Within PBE+U, SrV2P2O10 (space group Fdd2, no. 43) is found to have a net spin moment of 0.13 Bohr magnetons per atom.

FeO (space group I-4m2) was studied in revPBE, where its net spin moment equals 0.00 Bohr magnetons per atom.

RbGd2Si4 (space group Ima2) was studied in PBE+U, where its net spin moment equals 2.11 Bohr magnetons per atom.

Mg2MnOsO6 (magnesium manganese osmium oxide) (space group P21/c, no. 14) was studied in r²SCAN, where its net spin moment equals 0.00 Bohr magnetons per atom.

Within GGA-PBE, Bi2RuFeO6 (space group R3) (-3% uniaxial strain along [0001]) is found to have a net spin moment of 0.39 Bohr magnetons per atom.

Within r²SCAN, TlCrS2O8 (space group P321, no. 150) is found to have a net spin moment of 0.00 Bohr magnetons per atom.

Within r²SCAN, MnO2 (space group P42nm) (+3% biaxial strain in the (001) plane, other dimensions held) is found to have a net spin moment of 0.00 Bohr magnetons per atom.

Ag2Mn3VO8 (space group P31c) was studied in r²SCAN, where its net spin moment equals 0.86 Bohr magnetons per atom.